Simulation summary

Crystal	Space group	Case	Method	Remark	Result
Y2Pd4CuGa3	C222	Ni substitutional on Pd (site 2 of 3), on 1 of 12 sublattice sites	DFT-r2SCAN	-	D(E) averaged from about 0.4 eV below to about 0.4 eV above EF 0.500 states/eV per atom
Ge5Se6	C2/m	-	rVV10	doubtful: it includes the strain energy of another functional's geometry	heat of formation -0.2 eV/atom
NaGaGeS4	I-4	Fe substitutional on Ge, on 1 of 4 sublattice sites	WC	doubtful	theoretical widest band gap in the vicinity of the Fermi level 0.656 eV
CrPS3Te	C2/m	isolated sheet, 1-layer	mTASK	-	hole effective mass mh* harmonically averaged over directions 1.905 m_e; highest spin magnetic moment among all atomic sites 3.448 μB
TaMo3C2N2	P-6m2	-	DFT-PBEsol	-	volume 10 Å³ per atom
RuBi2O6	C2/m	Se substituting for Bi (8-fold site), 1 in 8	r²SCAN+rVV10	-	ΔE_sub 2.4 eV
Y6AlSb2(10-10) surface	P-62m	thickness t = 21.2 Å	HSEsol	-	theoretical band gap 0.0 eV
Y8Si5As	I-4	neutral As-on-Si antisite defect (site 1 of 2), 28-atom simulation cell	DFT-PBEsol	-	D(E) averaged from about 0.4 eV below to about 0.4 eV above EF 0.617 states/eV per atom
La2IrRhB2N2	P-4m2	-	PET-OMAD-S (machine-learned potential)	-	heat of formation -1.0 eV/atom
CaAg2Ga2	P4/nmm	-	DFT-PBEsol	-	bulk modulus B 67 GPa
VSiSb(100) surface	P4/nmm	thickness t = 5.3 Å	HSE12s	-	magnetic moment 0.5 μB/atom
tistarite (Ti2O3)	-	-	DFT-r2SCAN	-	D(E) averaged from about 0.2 eV below to about 0.2 eV above EF 0.440 states/eV per atom
ordered Cd0.5Zn0.5S(010) surface	Cm	thickness t = 3.9 Å	HISS	-	CBM depth below vacuum 3.2 eV
V5S8	C2/m	Mo substitutional on vanadium (site 2 of 3), on 1 of 10 sublattice sites	vdW-DF2	doubtful: it includes the strain energy of another functional's geometry	ΔE_sub 0.2 eV
LaSeO3F	P21/m	-	DFT-HSE06	-	lattice parameter along the a axis 4.695 Å; unit-cell edge length b 7.396 Å; lattice parameter c 6.828 Å; mass density 4.017 g/cm^3; average nearest-neighbor distance 1.903 Å; angle between the a and c axes of the conventional cell 96.55 deg
MgPtPdAg	Pmmm	neutral Pd-on-Mg antisite defect, 32-atom simulation cell	HISS	-	D(E) averaged from about 0.4 eV below to about 0.4 eV above EF 0.288 states/eV per atom